Simulation summary

r²SCAN gives SnZn2O3 [P3m1] a density of 5.990 g/cm³, a mean distance to the nearest neighbour of 2.020 Å, a lattice constant a of 3.269 Å, a lattice constant c of 8.912 Å and a mean distance from the Sn site to its 4 nearest neighbours of 2.327 Å.
PBEsol predicts that Sr3Rh2S7 [I4/mmm] has a density of 4.649 g/cm³, a mean distance to the nearest neighbour of 2.517 Å, a lattice constant a of 4.473 Å, a lattice constant c of 24.74 Å and a mean distance from the Rh site to its 5 nearest neighbours of 2.313 Å.
When BN (P63/mmc) is measured, the density is 2.25 g/cm³ (graphite-like, crystal specific gravity) and a = 2.504, c = 6.674 Å (hexagonal, graphite-like). rev-vdW-DF2 gives h-boron nitride a density of 2.307 g/cm³, a mean distance to the nearest neighbour of 1.449 Å, a lattice constant a of 2.510 Å, a lattice constant c of 6.547 Å and a shortest distance from B to another atom of 1.449 Å.
PBEsol predicts that Cu2ScAlO4 [C2/m] has a density of 4.851 g/cm³, a mean distance to the nearest neighbour of 1.872 Å, a lattice constant a of 11.41 Å, a lattice constant b of 3.022 Å, a lattice constant c of 5.284 Å and a β of the conventional cell of 98.70 °.